Computed values

| formula | symmetry | case | method | remark | result | expt. |
|---|---|---|---|---|---|---|
| TiSSe | P6_3mc | 2D slab, layer count 2 | LDA | doubtful | work function 5.68 eV | - |
| bismuth oxysulfide | I4/mmm | - | GGA-PBE | - | calculated band gap 0.85 eV | - |
| Ba3SrZr4O12 | Pm | - | GGA-PBE | - | formation energy -3.31 eV per atom | - |
| (100)-oriented ordered W0.5Mo0.5Si2 surface | C2/m | 7.9 Å thick layer | GGA-PBE | - | work function 4.48 eV | - |
| CuPt-ordered InGaP2 | R3m | (11-20) surface, 8.1 Å film | GGA-PBEsol | - | calculated band gap 1.34 eV | bulk Ga0.5In0.5P (CuPt-ordered, R3m): band gap = 1.85 eV (298 K, ordered alloy, smallest gap observed) |
| Al5InP2As3Sb | Cm | - | rev-vdW-DF2 | - | calculated band gap 0.87 eV | - |
| Mn3Ge | P6_3/mmc | - | PET-OMat-S (machine-learned potential) | - | volume 11.6 Å³ per atom | - |
| (0001)-oriented hcp copper surface | P6_3/mmc | 4.2 Å thick layer | GGA-PBEsol | - | mean distance to the nearest neighbour 2.491 Å; distance between the film's outermost nuclei 2.024 Å; shortest distance between two atoms 2.491 Å | - |
| PtCoO2 delafossite | - | - | LDA | doubtful: it includes the strain energy of another functional's geometry | formation energy -1.19 eV per atom | - |
| (100)-oriented HfVO4 surface | Cmmm | 13.1 Å thick layer | GGA-PBE | - | ionization potential 6.29 eV | - |
| YZrCl2 | R3m | 2D slab, 1-layer | LDA | - | formation energy -1.53 eV per atom | - |
| tellurium | P4/mmm | - | GGA-PBEsol | - | calculated band gap 0.00 eV | Te (P3121): band gap = 0.33 eV (298 K) |
| Ti4Al2CN | P-3m1 | (10-10) surface, 7.9 Å film | GGA-PBEsol | doubtful: it includes the strain energy of another functional's geometry | surface energy 2.90 J/m² | - |
| (010)-oriented In2AlPSb2 surface | Cm | 8.8 Å thick layer | HSE06 | - | electron affinity 3.73 eV | - |
| In2GaAs3 | P3m1 | Sb_As (site 2 of 6), 1-in-18 replacement | PET-OMAD-S (machine-learned potential) | - | substitution energy 0.47 eV | - |
| Zr2Rh2BiSb | R3m | Pb_Bi, 1-in-4 replacement | MACE-MPA-0 (machine-learned potential) | - | substitution energy 0.50 eV | - |